Computed values

HSE06 predicts that LaY4Cd in P4/mmm has a bulk modulus B0 of 39 GPa.
PBEsol predicts that Na2AgCl3 in Immm has a bulk modulus B0 of 33 GPa.
MACE-MPA-0+D3(BJ) (machine-learned potential) gives As2SSe2 in C2/m a bulk modulus B0 of 22 GPa.
SevenNet-0 (machine-learned potential) predicts that NbAgCu4 in F-43m has a bulk modulus B0 of 149 GPa.
PET-OMat-S (machine-learned potential) gives PbCdSSe in P3m1 a bulk modulus B0 of 41 GPa.
PBEsol gives InAl2As2Bi in Pm a bulk modulus B0 of 54 GPa.
LDA gives CaBiAsO6 in P312 a bulk modulus B0 of 113 GPa.
PBEsol gives La4O in Pm-3m a bulk modulus B0 of 53 GPa.
PET-OMat-S (machine-learned potential) gives Co7Al in Fm-3m a bulk modulus B0 of 150 GPa.
PET-OMAD-S (machine-learned potential) predicts that HfPd2Al in P4/mmm has a bulk modulus B0 of 153 GPa.
PBEsol predicts that MoRuHg in I4mm has a bulk modulus B0 of 174 GPa.
PBEsol gives VAu in Pmma a bulk modulus B0 of 203 GPa.
PBEsol predicts that Rb2CsKAg4Te4 in C2/m has a bulk modulus B0 of 27 GPa.
PET-OMat-S (machine-learned potential) gives Y2VPt3 in R-3m a bulk modulus B0 of 145 GPa.
PET-OMAD-S (machine-learned potential) gives CaPN in P2_1/m a bulk modulus B0 of 74 GPa.
PBEsol gives NbMo7C4 in P3m1 a bulk modulus B0 of 283 GPa.
PBEsol predicts that K2TlBiI4Br2 in P1 has a bulk modulus B0 of 13 GPa.
PBEsol predicts that Sc2N in I41/amd has a bulk modulus B0 of 119 GPa.
MACE-MPA-0 (machine-learned potential) predicts that Mg2CdNd in Fm-3m has a bulk modulus B0 of 42 GPa.
SevenNet-0 (machine-learned potential) gives Ba2Ag5YSe5S in Cm a bulk modulus B0 of 43 GPa.
PBEsol gives ordered Ca0.5Sr0.5F in R-3m a bulk modulus B0 of 43 GPa.
PET-OMat-S (machine-learned potential) predicts that SrPt4In in F-43m has a bulk modulus B0 of 126 GPa.
PBEsol gives Ca2Ir in Fm-3m a bulk modulus B0 of 52 GPa.
AM05 gives MgHgO2 in C2/c a bulk modulus B0 of 92 GPa.
PBEsol gives Mg2Cd4SeTe5 in P3m1 a bulk modulus B0 of 41 GPa.
PBEsol predicts that CdBiP in I2_12_12_1 has a bulk modulus B0 of 37 GPa.
PBEsol predicts that CsAsSTe in R3m has a bulk modulus B0 of 37 GPa.
PBEsol gives La2PdCu in P4/mmm a bulk modulus B0 of 66 GPa.
PET-MAD-S 1.6 (machine-learned potential) gives V5MoSi2 in P-4m2 a bulk modulus B0 of 202 GPa.
PBEsol gives VRh2Pt in P4/mmm a bulk modulus B0 of 288 GPa.
PET-OMat-S (machine-learned potential) predicts that HfNbSi2As2 in P4mm has a bulk modulus B0 of 131 GPa.
PBEsol gives PtAu3Al8 in Pm-3m a bulk modulus B0 of 119 GPa.